DFT results

When C2H5 on Ru(0001) precovered with 1.3 ethylbenzene molecules per nm² (1.59 nm² cell, PhEt: ethylbenzene) is calculated with rev-vdW-DF2, the net Bader charge on the adsorbate is -0.32 e, the work function change on adsorption is -0.18 eV and the highest harmonic wavenumber of the adsorbate is 3009 cm-1.

When Si-terminated HfSi(210) (lattice constants b < c < a) with adsorbed SiH2I is calculated with rev-vdW-DF2 (remark: some starts fell apart, so it may be short-lived), the net Bader charge on the adsorbate is -0.70 e, the work function change on adsorption (one adsorbate per 1.07 nm²) is 0.27 eV and the highest harmonic wavenumber of the adsorbate is 2080 cm-1.